Compound & Symmetry & Case & Theory & Remark & Result \\
\hline
trigonal SrRuIrO$_6$ & No. 149 & $\mathrm{F_{i}}$[0] defect, 27-atom cell & r2SCAN+D3(BJ) & doubtful & net spin magnetic moment per cell 2.001 Bohr magnetons; maximum local spin moment 1.346 Bohr magnetons \\
tetragonal CoAg$_2$Al$_2$ & No. 107 & $\mathrm{Cd_{Al}}$ defect (12-fold site), 1 in 10 & HSE06 hybrid DFT & doubtful & net spin magnetic moment per cell 7.902 Bohr magnetons \\
tetragonal KNaSmTaO$_5$ & No. 129 & $\mathrm{Ag_{Na}}$ defect, 1 in 4 & DFT (PBEsol) & - & net spin magnetic moment per cell 20 Bohr magnetons; maximum local spin moment 5.000 Bohr magnetons \\
Mg3Cd3Se4Te2 & P3m1 & As substituting for Te (next to 4 Cd), 1 in 8 & optB86b-vdW & doubtful: the moment doesn't fit the electron count, so bands are partly filled on this k-mesh & net spin magnetic moment per cell 0.556 Bohr magnetons; maximum local spin moment 0.112 Bohr magnetons \\
orthorhombic calcium orthostannate & No. 55 & $\mathrm{P_{O}}$ defect (4-fold site), 1 in 16 & SOGGA11 & - & net spin magnetic moment per cell 1 Bohr magnetons; maximum local spin moment 0.309 Bohr magnetons \\
rhombohedral VFeF$_6$ & No. 148 & $\mathrm{Ni_{Fe}}$ defect, 1 in 4 & r2SCAN+rVV10 & - & net spin magnetic moment per cell 10 Bohr magnetons; maximum local spin moment 4.091 Bohr magnetons \\
monoclinic Sr$_2$ZnO$_2$I$_2$ & No. 12 & $\mathrm{Al_{Zn}}$ defect, 1 in 6 & EV93 & - & net spin magnetic moment per cell 1.011 Bohr magnetons; maximum local spin moment 0.107 Bohr magnetons \\
spinel nickel germanate & - & $\mathrm{P_{O}}$ defect, 1 in 32 & r2SCAN+rVV10 & - & net spin magnetic moment per cell 31 Bohr magnetons; maximum local spin moment 1.680 Bohr magnetons \\
alpha-PbO2-type manganese(II) fluoride & - & $\mathrm{H_{i}}$[0] defect, 24-atom cell & DFT (PBEsol) & - & net spin magnetic moment per cell 1 Bohr magnetons; maximum local spin moment 4.290 Bohr magnetons \\
tetragonal CdSnZn$_2$Te$_4$ & No. 82 & $\mathrm{In_{Cd}}$ defect, 1 in 4 & DFT-LDA & doubtful & net spin magnetic moment per cell 0.490 Bohr magnetons; maximum local spin moment 0.137 Bohr magnetons \\
monoclinic InGa$_3$Al$_4$As$_8$ & No. 6 & $\mathrm{V_{As}}$[0] defect (site 6 of 8), 64-atom cell & DFT (PBEsol) & doubtful & net spin magnetic moment per cell 0.250 Bohr magnetons; maximum local spin moment 0.025 Bohr magnetons \\
tetragonal MnPd$_{14}$Ag & No. 123 & $\mathrm{B_{i}}$[0] defect, 32-atom cell & HISS & doubtful & net spin magnetic moment per cell 15.87 Bohr magnetons \\
Bi$_2$Sb$_2$S$_3$Te$_3$ & - & $\mathrm{Bi_{Te}}$[0] defect (next to 2 Bi and 1 Sb) in a sheet, 20-atom cell & DFT-LDA & doubtful & net spin magnetic moment per cell 0.006 Bohr magnetons; maximum local spin moment 0.001 Bohr magnetons \\
triclinic CuHgF$_5$ & No. 2 & $\mathrm{Hg_{Cu}}$[0] defect, 28-atom cell & HISS & - & net spin magnetic moment per cell 1 Bohr magnetons; maximum local spin moment 1.336 Bohr magnetons \\
IrSF & - & $\mathrm{Pb_{Ir}}$ defect in a sheet, 1 in 12 & MVS & - & net spin magnetic moment per cell 1 Bohr magnetons; maximum local spin moment 0.091 Bohr magnetons \\
trigonal SrCoAsO$_6$ & No. 149 & $\mathrm{F_{i}}$[0] defect, 27-atom cell & PBEsol+U & - & net spin magnetic moment per cell 7 Bohr magnetons; maximum local spin moment 3.383 Bohr magnetons \\
RbAg2PS2Se2 & C2 & Pb substituting for Ag, 1 in 8 & r2SCAN meta-GGA & - & net spin magnetic moment per cell 1 Bohr magnetons; maximum local spin moment 0.257 Bohr magnetons \\
hexagonal ordered Mg$_{0.5}$Zn$_{0.5}$O & No. 186 & $\mathrm{V_{Mg}}$[0] defect, 32-atom cell & DFT-LDA & - & net spin magnetic moment per cell 1.967 Bohr magnetons; maximum local spin moment 0.377 Bohr magnetons \\
Ba3W2O9 & R-3c & Ir substituting for W, 1 in 4 & DFT-LDA & - & net spin magnetic moment per cell 3 Bohr magnetons; maximum local spin moment 1.381 Bohr magnetons \\
rhombohedral Sr$_2$TlSbO$_6$ & No. 148 & $\mathrm{V_{Sr}}$[0] defect, 30-atom cell & TASK & - & net spin magnetic moment per cell 1.996 Bohr magnetons; maximum local spin moment 0.307 Bohr magnetons \\
triclinic iron dititanate & No. 2 & $\mathrm{N_{O}}$ defect (next to 2 Fe and 2 Ti), 1 in 20 & DFT (PBEsol) & doubtful: it relaxed to a cell whose proportions differ from the given one's by over 8% & net spin magnetic moment per cell 0.051 Bohr magnetons; maximum local spin moment 3.454 Bohr magnetons \\
orthorhombic SrLaAgS$_2$Te & No. 63 & $\mathrm{Bi_{Te}}$ defect, 25% Bi & PBEsol+D3 & doubtful: the k-mesh, or the interpolation on it, may be too coarse & net spin magnetic moment per cell 0.197 Bohr magnetons; maximum local spin moment 0.091 Bohr magnetons \\
trigonal Mn$_2$SnF$_6$ & No. 162 & $\mathrm{V_{F}}$[0] defect, 27-atom cell & DFT-LDA & doubtful & net spin magnetic moment per cell 29 Bohr magnetons; maximum local spin moment 4.840 Bohr magnetons \\
MnCu3Te4 & P-43m & neutral Cu-on-Mn antisite, 32-atom cell & HSE12 & doubtful & net spin magnetic moment per cell 5.77 Bohr magnetons \\
scrutinyite (lead dioxide) & - & $\mathrm{In_{Pb}}$ defect, 1 in 8 & r2SCAN+rVV10 & - & net spin magnetic moment per cell 1.045 Bohr magnetons; maximum local spin moment 0.465 Bohr magnetons \\
Ba3Tb2O5Cl2 & I4/mmm & Br substituting for Cl, 1 in 4 & r2SCAN meta-GGA & - & net spin magnetic moment per cell 24 Bohr magnetons; maximum local spin moment 5.810 Bohr magnetons \\
monoclinic FrVTe$_2$ & No. 15 & $\mathrm{Cs_{Fr}}$ defect, 25% Cs & r2SCAN+D3(BJ)-ATM & - & net spin magnetic moment per cell 8 Bohr magnetons; maximum local spin moment 2.101 Bohr magnetons \\
tetragonal silica & No. 122 & $\mathrm{Ga_{Si}}$ defect, 1 in 16 & DFT-LDA & - & net spin magnetic moment per cell 1 Bohr magnetons; maximum local spin moment 0.084 Bohr magnetons \\
monoclinic strontium arsenide & No. 12 & $\mathrm{Sn_{As}}$ defect, 1 in 14 & TASK & - & net spin magnetic moment per cell 1 Bohr magnetons; maximum local spin moment 0.276 Bohr magnetons \\
Al7P6As & Imm2 & Si substituting for Al (site 1 of 4), 1 in 14 & DD-RSH-CAM & doubtful & net spin magnetic moment per cell 0.000 Bohr magnetons; maximum local spin moment 0.000 Bohr magnetons \\
rhombohedral Sr$_4$N$_2$BrI & No. 166 & $\mathrm{Sr_{i}}$[0] defect, 32-atom cell & AM05 & - & net spin magnetic moment per cell 1.986 Bohr magnetons; maximum local spin moment 0.231 Bohr magnetons \\
orthorhombic CrMnO$_4$ & No. 63 & $\mathrm{Sc_{Cr}}$ defect, 1 in 6 & HSEsol & not the ground state & net spin magnetic moment per cell 27 Bohr magnetons; maximum local spin moment 4.188 Bohr magnetons \\